Si₂CN₄(100)/ScAlN₂(110) [wurtzite (10-10)] heterointerface; r2SCAN+rVV10 with HSE06 band edges; VBO (Si₂CN₄ relative to ScAlN₂) -0.817 eV; CBO (Si₂CN₄ relative to ScAlN₂) 0.742 eV
I-4 Cu2ZnSnS4(001) on Cmcm La3TaO7(100); r2SCAN+rVV10 with HSE06 band edges; VBO (Cu₂ZnSnS₄ relative to La₃TaO₇) 1.89 eV; CBO (Cu₂ZnSnS₄ relative to La₃TaO₇) -1.71 eV